{"compound": "Mo-doped Σ9 (221)[11̄0] symmetric tilt grain boundary of fcc Cu", "system": "solute at the Cu site with the most free volume, 1 atom per 0.77 nm²", "method": "r²SCAN", "remark": "this method missed its lab check", "segregation energy from a substitutional site in bulk Cu (negative if bound) [eV]": -0.20}